Calculated properties

monoclinic PdSe2; HSE; enthalpy of formation -0.38 eV/atom
ScTaCo2BiSb (space group I-4); r²SCAN; enthalpy of formation -0.41 eV/atom
Mn2AlHfSiN5 (space group P21); r²SCAN; enthalpy of formation -1.20 eV/atom
La3TiBi5 (space group P63/mcm); r²SCAN; enthalpy of formation -0.94 eV/atom
HfOSe (space group P213); r2SCAN+rVV10; enthalpy of formation -2.66 eV/atom
KBaYS3 (space group C2/m); r²SCAN; enthalpy of formation -2.23 eV/atom
ZnSb2 (space group P43212); r2SCAN+rVV10; enthalpy of formation 0.02 eV/atom
FeZn (space group P4/mmm); r²SCAN; enthalpy of formation -0.01 eV/atom
tetragonal ZrOS (space group P4/nmm); r²SCAN; enthalpy of formation -2.78 eV/atom
O3-NaVO2; r2SCAN+U; enthalpy of formation -2.35 eV/atom
PrTiN2 (space group Pmmn); r²SCAN; enthalpy of formation -1.68 eV/atom
Mg2AgAl (space group Fm-3m); r²SCAN; enthalpy of formation -0.04 eV/atom
Tl2Sr2O5 (space group Cmc21); r²SCAN; enthalpy of formation -1.83 eV/atom
BiInO2 (space group P63/mmc); r2SCAN+rVV10; enthalpy of formation -1.42 eV/atom
Cu4Ge2HI4Br (space group P-3m1); HSE06+D3; enthalpy of formation -0.21 eV/atom
PmPt2B2C (space group I4/mmm); r²SCAN; enthalpy of formation -0.70 eV/atom
Ge15Si3Se28S8 (space group Pmm2); HSEsol; enthalpy of formation -0.33 eV/atom
HoTaC2 (space group R-3m); r²SCAN; enthalpy of formation -0.69 eV/atom
Sc4Se3S2 (space group R-3m); r2SCAN+rVV10; enthalpy of formation -1.97 eV/atom
CsAsCl2F2 (space group Cmcm); HSE; enthalpy of formation -1.86 eV/atom
KNaRuOsO6 (space group R-3); r2SCAN+rVV10; enthalpy of formation -1.44 eV/atom
Na4CdP2 (space group I212121); r2SCAN+rVV10; enthalpy of formation -0.42 eV/atom
CsB3Se5 (space group P21/c); r²SCAN; enthalpy of formation -0.47 eV/atom
Cd2ZnGaSi2As5S (space group P1); HSEsol; enthalpy of formation -0.34 eV/atom